Simulation summary

At the r2SCAN meta-GGA level, CaAg2Ge (space group Cm) shows a L* of 77, a color coordinate a* of 2, a b* (CIELAB color) of 1 and a metric chroma C*_ab of 2.
According to r2SCAN meta-GGA, HfPt5 (space group Cmmm) has a L* of 80, a color coordinate a* of -1, a b* (CIELAB color) of 0.00 and a metric chroma C*_ab of 1.